Calculated properties

Formula  Symmetry  System  Method  Remark  Formation enthalpy [eV]
tetragonal MnCu₃Al₄  P4/mmm  neutral Mn-on-Cu antisite defect (Mn_Cu) (next to 8 Al and 6 Cu), 32-atom supercell, referenced to the pure elements  r2SCAN+rVV10  doubtful: it includes the strain energy of another functional's geometry  -0.53
tetragonal MgLaPdSi₂  I4̄m2  neutral interstitial H (Hᵢ), 25-atom supercell, referenced to the pure elements  HSE06  doubtful: it includes the strain energy of another functional's geometry  0.37
orthorhombic VBr₂I  Cmcm  neutral vanadium-site vacancy (v_V), 32-atom supercell, referenced to the pure elements  HSE06+D3(BJ)  doubtful: it includes the strain energy of another functional's geometry  5.56
Ca4MgAg3  P4/mmm  neutral Ag vacancy (site 3 of 3), 32-atom cell, from the pure elements  MS-PBEl  doubtful: it includes the strain energy of another functional's geometry  0.65